* bare Pt(111), one impact of a neutral 6.8 eV Xe atom, incident at 30° from the normal, on a line that passes 0.97 Å from Pt at the top and 1.60 Å from Pt at the top, slab at 0 K, depths below the host's highest atom, negative above it: r2SCAN molecular dynamics (remark: one trajectory, not a mean) kinetic energy of the projectile (at 129.1 fs) 2.42 eV, kinetic energy of the projectile (at 165.1 fs) 2.82 eV, kinetic energy of the projectile (at 195.1 fs) 2.91 eV, kinetic energy of the projectile (at 225.1 fs) 2.90 eV, kinetic energy of the projectile (at 285.1 fs) 2.84 eV, kinetic energy of the projectile (at 315.1 fs) 2.81 eV
* Al(111) slab, initially bare, with I surface coverage of 10.9 atoms per square nanometre, reaction HI(g) → I(surface) + 1/2 H2(g), in-plane supercell area: 0.83 nm2: RPBE//r2SCAN+rVV10 (remark: r2SCAN+rVV10 missed its lab check; a rebuilt layer, which a real surface needn't reach) mean reaction energy (from zero up to this coverage) -0.66 eV
* Ni2In3 (space group P-3m1): r2SCAN + Boltzmann transport (remark: this method missed its lab check) electron mean free path at 295 K, as ρλ over the phonon-limited resistivity (along a) 20.2 nm, electron mean free path at 295 K, as ρλ over the phonon-limited resistivity (along c) 21.1 nm, current-weighted electron mean free path at 295 K (along a) 21.6 nm, current-weighted electron mean free path at 295 K (along c) 22.7 nm
* amorphous In-Ga-Zn oxide (In:Ga:Zn = 2:2:1), Ga atom (bonded to 5 O at 1.93 to 1.96 Å), defect-free, quenched sample 8: HSE06 on r2SCAN geometries (remark: such values missed their lab check; a learned potential made the glass) quadrupole coupling C_Q of ⁷¹Ga 21.4 MHz
* interstitial H near the Si3N4/Si(001) interface, bonded to 1 N (charge +1) or 1 Si (charge -1), 0.2 Å into Si from interface 2: hybrid DFT (HSE06) (remark: one site in one model; a metastable level; includes a wider rearrangement of the stack; this method missed its lab check) transition level above valence band of Si (0/-1) 0.00 eV, transition level below conduction band of Si (0/-1) 1.13 eV, transition level above valence band of amorphous Si3N4 (0/-1) 1.43 eV, transition level below conduction band of amorphous Si3N4 (0/-1) 3.01 eV
* one Mn atom on suspended single-layer 1H-WSe2 with two adjacent Se2 double vacancies, each an empty column: rev-vdW-DF2 on r2SCAN+rVV10 geometries (remark: the same calculation in r2SCAN+rVV10 missed its lab check) binding energy (at its deepest site, against the free atom, positive if bound) 2.91 eV, energy relative to the free atom (at the transition state for passing through) -2.16 eV, energy relative to an adatom on the pristine sheet (at its deepest site) -2.55 eV, energy relative to an adatom on the pristine sheet (at the transition state for passing through) -1.80 eV
* V_O near the interfaces of SiO2 on polar-terminated GaN, 4.1 Å deep in a-SiO2 on N-face GaN (000-1), interface 2, 2 Si neighbours: hybrid DFT (HSE06) (remark: one site in one model; this method missed its lab check) isotropic Si-29 hyperfine coupling of the atom with the most spin (charge state +1) -292.3 MHz
* AlH3Cl* ⟶ AlH2Cl* + H* at the Al-terminated (110) facet of γ-phase TiAl: rev-vdW-DF2 (remark: this method puts whole depositions too far uphill; a bond is so stretched that an adsorbate may be little more than its pieces) reaction energy (each species adsorbed separately) -0.30 eV
* Cu(111) (clean surface), (cyclopentadienyl)tris(dimethylamido)hafnium adsorbed on a full inhibitor layer of pyridine (bound by pyridine → C5H4N* + ½ H2; 4.7 per nm²), less one molecule per cell,, 1.48 nm² periodic slab model: rev-vdW-DF2//r2SCAN+rVV10 (remark: not checked against measurements) molecular adsorption energy (negative if bound) -0.73 eV
* Mo(NH)F* → Mo(HF)N* on the Mo/N-terminated β-Mo2N(001) surface: rev-vdW-DF2 (remark: this method missed its lab check; the barrier may be far too high, as the path may not begin at the reactant's lowest pose) activation barrier from the adsorbed reactant 2.39 eV
* Cl-terminated Ge(100)-(2×1) (one Cl per dimer atom), etch step (*Ge)2(*GeCl)GeCl + MeOH(g) → (*Ge)2(*GeCl)Ge(OCH3) + HCl(g) (MeOH replacing Cl), lateral cell size: 1.28 nm²: r2SCAN+rVV10 length of the new Ge-O bond in the product 1.77 Å
* gas-phase abstraction from BBr3 by CH3 to form BBr2 and CH3Br: PW6B95-D3(BJ)//ωB97X-D3(BJ) reaction enthalpy at 298 K 115.0 kJ/mol
* the reaction SiF4* → SiF3* + F* on Si-terminated tetragonal MoSi2(112): optB88-vdW//rev-vdW-DF2 (remark: not checked against measurements) reaction energy (each species adsorbed separately) -0.98 eV
* sixth transition state in the aqueous cleavage of the Si-O bond of SiF3-OPO(OH)2 (a cluster model of phosphosilicate glass) by HF2⁻, 3 further explicit waters, etchant at 1 mol/L, associative path; at this point: Si-O breaks: ωB97M-V/SMD//B3LYP-D4 Si-O Wiberg bond order (bond to the leaving group) 0.04, intrinsic atomic orbital charge on the central Si 2.09 e, intrinsic atomic orbital charge on the leaving O -1.04 e
* amorphous phase of SiO2, one Xe atom, passing through a ring of 9 Si and 9 O at one periodic cell's bottleneck, centred 2.21 Å from the nearest atom of the undisturbed structure, closest contact 2.81 Å between Xe of the gas and O of the glass: r2SCAN+rVV10 (remark: a learned potential made the glass) length of the hop over the barrier 6.3 Å, largest net move of an atom of the glass in the hop over the barrier 0.8 Å, barrier of that single hop from its shallower side (at coarser settings) 1.98 eV, barrier of that single hop from its deeper side (at coarser settings) 2.88 eV
* tetragonal perovskite BaTiO3, C_Ti center: hybrid DFT (HSE06) (remark: the perfect host is probably unstable at 0 K) zero phonon line (electron capture at charge +4) 2.92 eV, relaxation energy (electron capture at charge +4) 1.45 eV, mean phonon energy (electron capture at charge +4) 138 meV, classical barrier to nonradiative capture (electron capture at charge +4) 0.38 eV, emission peak if radiative (electron capture at charge +4) 1.48 eV, emission width at 300 K (electron capture at charge +4) 1.06 eV
* atomic H adlayer on Hf/N-terminated HfN(100), periodic surface cell of 1.03 square nanometres: harmonic free energies on r2SCAN+rVV10//rev-vdW-DF2 (remark: not checked against measurements; rough, and ignores reactions) equilibrium coverage (200 °C, under 10 Pa of H2) 1.0 per nm², equilibrium coverage (300 °C, under 10 Pa of H2) 1.0 per nm², equilibrium coverage (400 °C, under 10 Pa of H2) 0.0 per nm²
* NO/Mo5Si3(110) (Si-terminated): RPBE//rev-vdW-DF2 (remark: the same calculation in rev-vdW-DF2 missed its lab check) adsorption energy (negative if bound) -1.98 eV, formation energy (against NH3(g), H2O(g) and H2(g)) 2.12 eV
* Ga2O3 (amorphous), O atom (bonded to 3 Ga at 1.91 to 2.02 Å), quenched sample no. 2, free of defects: HSE06 on r2SCAN geometries (remark: such values missed their lab check; a learned potential made the glass) quadrupole coupling C_Q of ¹⁷O 5.62 MHz
* the reaction Al(CH3CH(CH2)CH3)F* → Al(CH3CH(CH2)CH3)* + F* on Al-terminated Al3Ti(110): optB88-vdW//rev-vdW-DF2 (remark: the same calculation in rev-vdW-DF2 missed its lab check) activation barrier from the adsorbed reactant 0.52 eV
* surface decomposition of SiHI2* to SiHI* + I* on the Si termination of NbSi2(10-12): harmonic transition-state theory on optB88-vdW//rev-vdW-DF2 (remark: the same calculation in rev-vdW-DF2 missed its lab check on barriers; no saddle, as the path falls straight to the products) log10 of the forward rate constant in s⁻¹ (200 °C) 11.2, log10 of the forward rate constant in s⁻¹ (300 °C) 11.4, log10 of the forward rate constant in s⁻¹ (400 °C) 11.5, log10 of the backward rate constant in s⁻¹ (300 °C, per site at unit coverages) 5.5
* gas-phase reaction Mo(OMe)6 → MoH(OMe)5 + HCHO: ωB97M-V//PBE0-D3(BJ) (remark: not checked against measurements) reaction enthalpy at 298 K 164.1 kJ/mol, Gibbs energy of reaction at 298 K and 1 bar 113 kJ/mol, Gibbs energy of reaction at 500 K and 1 bar 78 kJ/mol, Gibbs energy of reaction at 700 K and 1 bar 44 kJ/mol
* the gas-phase ligand exchange Sn(CH3)4 + AlH3 → SnH(CH3)3 + AlH2(CH3): transition-state theory with Eckart tunneling on CCSD(T)//ωB97X-D3(BJ) (remark: not checked against measurements; its basis overbinds saddles with such heavy atoms, so the barrier is probably too low) log10 of the rate constant in cm³ molecule⁻¹ s⁻¹ (100 °C, high-pressure limit) -17.5, log10 of the rate constant in cm³ molecule⁻¹ s⁻¹ (200 °C, high-pressure limit) -16.6, log10 of the rate constant in cm³ molecule⁻¹ s⁻¹ (300 °C, high-pressure limit) -16.0, log10 of the rate constant in cm³ molecule⁻¹ s⁻¹ (400 °C, high-pressure limit) -15.5
* sinoite (Si2N2O), V_Si-F_O, defect charge -3, C1 point symmetry: HSE06 at r2SCAN's lattice bond length F-Si (at the defect) 1.572 Å